Simulation summary

Task: estimate the transition-state theory with Eckart tunneling on PW6B95-D3(BJ)//ωB97X-D3(BJ) result for the gas-phase ligand exchange TaH3Cp2 + AlH3 → TaH4Cp + AlH2Cp (remark: not checked against measurements; in ωB97M-V at 300 °C it's limited by the products' separation, so only an upper bound; part of the path wasn't followed, so the barrier may be higher).
Answer: log10 k_HPL at 100 °C (k in cm³/molecule/s) -31.9, log10 k_HPL at 200 °C (k in cm³/molecule/s) -26.4, log10 k_HPL at 300 °C (k in cm³/molecule/s) -22.8 and log10 k_HPL at 400 °C (k in cm³/molecule/s) -20.2

Task: estimate the HSE06 at r²SCAN's lattice result for Si on In's site next to interstitial O in bixbyite In2O3 in Ia-3 (charge +2, C1 symmetry).
Answer: bond length r(O–O) in the defect center 1.311 angstrom and mean Si–O distance (defect Si to 3 O neighbours) 1.751 angstrom